Compound	Symmetry	System	Theory	Result
BaTeS2	No. 44	-	r2SCAN+rVV10 and r2SCAN	frequency of the most intense IR-active phonon 330 cm-1; maximum IR mode intensity 218 km/mol; infrared intensity sum 688 km/mol; ωLO,max 358 cm-1
Au2TeS	No. 8	-	HSE06 + spin-orbit coupling	S_undoped(300 K) with DOS scattering -73 μV K⁻¹; S_undoped(600 K) with DOS scattering -68 μV K⁻¹; S_undoped(900 K) with DOS scattering -66 μV K⁻¹
La2ReO5	No. 87	-	r²SCAN	rms displacement of La along c at 298 K 0.072 Å; r.m.s. amplitude of thermal vibration of La transverse to the c-axis at T = 298 K 0.071 Å; rms displacement of Re along c at 298 K 0.054 Å; r.m.s. amplitude of thermal vibration of Re transverse to the c-axis at T = 298 K 0.061 Å; rms displacement of O along c at 298 K 0.091 Å; r.m.s. amplitude of thermal vibration of O transverse to the c-axis at T = 298 K 0.080 Å
Sr2BiSbO6	C2/m	electrons	r2SCAN + spin-orbit coupling	(S²σ/τ)_max at T = 300 K subject to abs(S) ≥ 100 μV/K 5.7 ×10¹⁰ W/(m K² s); (S²σ/τ)_max at T = 600 K subject to abs(S) ≥ 100 μV/K 27 ×10¹⁰ W/(m K² s)